DFT results

* SiHI3* → SiHI2* + I* on Ni/Si-terminated NiSi(111): RPBE//rev-vdW-DF2 (remark: not checked against measurements) reaction energy with each species adsorbed separately -1.43 eV
* bare Ru(0001), ordered monolayer of the alcohol C8H18O (R-OH → RO* + ½ H2, R = octyl), 3.97 molecules per nm², 1 per cell: BEEF-vdW on rev-vdW-DF2 geometries (remark: not checked against measurements) SAM formation energy per molecule vs the unfunctionalized surface and gas-phase precursor (negative if exothermic) -0.92 eV, φ (uncoated substrate) 5.23 eV
* HCl on the TiN(111) surface passivated by a complete layer of NH where the next N layer would be, coverage 1.08 per nm², intact: RPA@PBEsol//r2SCAN+rVV10 (remark: not checked against measurements; an idealized termination; at best metastable, as a reacted form is lower in r2SCAN+rVV10) adsorption energy, negative when adsorption is favourable -0.24 eV
* a-HfO2 with OH coverage of 6.7 nm⁻², surface O atom (bonded to 2 H and Hf; donating an H bond to F; 0.4 Å above the adsorbate-free surface's top heavy atom) beside intact adsorbed MoF6, coverage 0.84 per nm²: HSE06 ΔSCF on r2SCAN+rVV10 geometries (remark: its lab check passed, but had no case like this; one small patch, and a learned potential made the glass; partly dissociated, with a bond stretched by over 18%; a bond of the surface opens) BE(O 1s) relative to E_vac of the surface prior to adsorption (single-line experimental calibration) 538.83 eV, O 1s core-level shift with respect to the substrate line 4.48 eV